Calculated properties

1. triclinic trifluorophenylboronic acid (P-1): r2SCAN+rVV10 minimum hydrogen–oxygen bond distance d_min 0.98 Å, minimum carbon–hydrogen bond distance d_min 1.08 Å, minimum carbon–fluorine bond distance d_min 1.33 Å, minimum boron–oxygen bond distance d_min 1.36 Å, nearest-neighbour spacing d(C–C) 1.38 Å
2. AgBiSBr2 (Cmcm): r2SCAN+rVV10 minimum silver–sulfur bond distance d_min 2.52 Å, minimum bismuth–sulfur bond distance d_min 2.67 Å, minimum bismuth–bromine bond distance d_min 2.96 Å
3. CsIn2PuI6 (P1): r2SCAN+rVV10 minimum plutonium–iodine bond distance d_min 3.06 Å, minimum indium–iodine bond distance d_min 3.28 Å, minimum cesium–iodine bond distance d_min 3.73 Å
4. triclinic MgMn5CrP6O24 (P1): r2SCAN+U minimum phosphorus–oxygen bond distance d_min 1.50 Å, minimum manganese–oxygen bond distance d_min 1.84 Å, minimum chromium–oxygen bond distance d_min 1.91 Å, minimum magnesium–oxygen bond distance d_min 2.03 Å